Within GGA-PBEsol, Mn in the Σ = 5 (210) symmetric tilt boundary of fcc Rh, tilt axis [001] (1.24 solute atoms per nm²) (remark: the same calculation in r2SCAN missed its lab check; the functionals disagree on the sign) is found to have a min. E_seg, E(most stable segregation site) − E(most stable site in bulk Rh) of 0.15 eV.